{"formula": "rhombohedral InGaAl2O6", "sg": "R3, no. 146", "case": "biaxial ε∥ = +1.6%, (0001) plane", "xc": "HSE06@PBE", "calculated minimum direct band gap [eV]": 4.298}
{"formula": "orthorhombic Ta3VSe10", "sg": "Amm2, no. 38", "xc": "DFT-r2SCAN", "formation energy per atom [eV per atom]": -0.46}
{"formula": "B2 FeAl", "case": "biaxial ε∥ = +1%, (001) plane", "xc": "DFT-PBE", "ρ_calc [g/cm³]": 5.691, "mean nearest-neighbour (NN) spacing [Å]": 2.504, "shortest Fe–neighbor distance in the first coordination shell [Å]": 2.504, "first-shell Fe bond distance (max.) [Å]": 2.504, "ε⊥ (normal to the (001) plane) [%]": -1.114, "measured": "unstrained FeAl (Pm-3m): density 5.6 g/cm³"}
{"formula": "WMoO6", "case": "sheet", "xc": "DFT-PBEsol", "frequency of the lowest Γ-point optical mode (negative values denote imaginary frequencies) [1/cm]": 60.78}